DFT results

Within r²SCAN+rVV10, the reaction O-AlMe2* + O → O-AlMe(CH2)* + OH (hydrogen abstraction by a radical; following O-H* + AlMe3 → O-AlMe2* + CH4; the grafted Al is bonded to one O and one OH of the surface) on α-cristobalite SiO2(101) with single silanols (one OH per surface Si) at 4.9 per nm² (cell cross-section 1.63 nm² parallel to the surface) (remark: not checked against measurements) is found to have a pre-reaction adsorption energy, negative when bound of -0.53 eV, an energy change on going from the separated reactants to the separated products of -0.31 eV, an energy change from separated reactants to products still adsorbed on the surface of -0.74 eV and a desorption energy of the volatile product of 0.42 eV. Within ωB97M-V//r²SCAN+rVV10 with a CCSD(T) cluster correction, the reaction SiH2Cl2(g) → SiH2Cl* + Cl* (dissociative adsorption; SiH2Cl goes to the C atom and Cl to the Si atom) at the two atoms of one dimer (bare Si and bare C) on otherwise H-terminated Si(001)-(2×1) (cell cross-section 2.36 nm² parallel to the surface) (remark: not checked against measurements) is found to have a pre-reaction adsorption energy, negative when bound of -0.48 eV and a ΔE_rxn from the separated reactants to the product of -2.38 eV. Within RPBE//r²SCAN+rVV10, the reaction GeH2(g) → GeH2* (addition to dangling bonds; the Ge atom bridges the two sites) at neighbouring atoms of two dimers in one row (bare Si and bare Si) on clean Si(001)-2x1 (cell cross-section 2.36 nm² parallel to the surface) (remark: not checked against measurements; one of the step's bonds has already formed) is found to have a pre-reaction adsorption energy, negative when bound of -2.27 eV. The reaction N-HfCl3* + NH3 → N-HfCl2(NH2)* + HCl (co-reactant's ligand exchange; following N-H* + HfCl4 → N-HfCl3* + HCl; the grafted Hf is bonded to one N and three NH2 of the surface) on β-phase Si3N4(0001) with surface group densities of 6.0 nm⁻² (NH2) and 6.0 nm⁻² (NH) (cell cross-section 1.50 nm² parallel to the surface) was studied in RPBE//r²SCAN+rVV10 (remark: not checked against measurements), where its pre-reaction adsorption energy, negative when bound equals -0.19 eV, its energy change on going from the separated reactants to the separated products equals 1.19 eV, its energy change from separated reactants to products still adsorbed on the surface equals 0.98 eV and its desorption energy of the volatile product equals 0.22 eV. Within RPBE//r²SCAN+rVV10, the etch step (*Ge)3GeCl + HF(g) → (*Ge)2GeClF + *GeH (HF breaking the Ge-Ge back bond) on Cl-covered Ge(111) with one adatom bound to each topmost Ge (computational cell spanning 1.25 nm² in the surface plane) (remark: not checked against measurements) is found to have an initial-state adsorption energy Ead (negative for binding) of 0.02 eV and a reaction energy ΔEr (product relative to isolated reactants) of 1.50 eV. Within rev-vdW-DF2//r²SCAN+rVV10, the reaction Ge2H6(g) → Ge2H5* + H* (dissociative adsorption; Ge2H5 goes to the Ge atom and H to the Si atom) at neighbouring atoms of two dimers in one row (bare Si and bare Ge) on clean Si(001)-2×1 (2.36 nm² cell) (remark: not checked against measurements) is found to have a pre-reaction adsorption energy, negative when bound of -0.65 eV and a ΔE_rxn from the separated reactants to the product of -1.87 eV. Within RPBE//r²SCAN+rVV10, the reaction O-Zr(C5H5)(NMe2)2* + H2O → O-Zr(C5H5)(NMe2)(OH)* + HNMe2 (co-reactant's ligand exchange; following O-H* + ZrCp(NMe2)3 → O-Zr(C5H5)(NMe2)2* + HNMe2; the grafted Zr is bonded to two O of the surface) on hydroxylated monoclinic ZrO2(-111) with 4.5×10¹⁴ cm⁻² bridging OH groups (cell cross-section 1.33 nm² parallel to the surface) (remark: not checked against measurements) is found to have a pre-reaction adsorption energy, negative when bound of -0.46 eV, an energy change on going from the separated reactants to the separated products of -1.66 eV and an energy change from separated reactants to products still adsorbed on the surface of 0.14 eV. The etch step *AlF + HF(g) → *AlF-F + H (on 1 O) (HF splitting its H-F bond) on amorphous Al2O3 surface with 7.2 fluorine atoms per square nanometer (at a site with one Al that starts bonded to F at 1.78, O at 1.80, O at 1.88, O at 1.88 and O at 1.88 Å, 1.11 nm² cell) was studied in HSE06-D3(BJ)//r²SCAN+rVV10 (remark: not checked against measurements; one patch of a glass that a learned potential made; one site of one small amorphous model; the surface is metastable, as it has a lower form), where its initial-state adsorption energy Ead (negative for binding) equals -0.90 eV.